r2SCAN+U+rVV10 run on Cl3IMo [Cc, no. 9] finished: mean Bader charge (Mo) = 1.70 e, mean Bader charge (I) = 0.00 e, mean Bader charge (Cl) = -0.57 e
r2SCAN run on Ag3Ga3Sr [P2_1/m, no. 11] finished: mean Bader charge (Sr) = 1.39 e, mean Bader charge (Ag) = -0.30 e, mean Bader charge (Ga) = -0.16 e